| Compound | Space group | Case | Method | Remark | Result |
|---|---|---|---|---|---|
| Ga3AlPBi3 | Cm | - | PET-OMAD-S (machine-learned potential) | - | formation energy 0.00 eV/atom |
| Cd2ZnCl6 | - | 2D slab, +1.2% biaxial strain in its plane | r2SCAN+D3(BJ) | - | ionization potential 8.19 eV |
| In3Al | P4/mmm | - | PET-OMAD-S (machine-learned potential) | without LO-TO splitting | highest zone-center phonon 196 cm-1 |
| HfZr2TiO8 | C222 | C222 order with 50% unlike pairs | PBE0 | - | computed band gap 5.31 eV |